Simulation summary

## Ti3Ir2Pt (P4/mmm, tetragonal)
HSE06 results
frequency of the lowest Γ-point optical mode (negative values denote imaginary frequencies): 60.69 cm⁻¹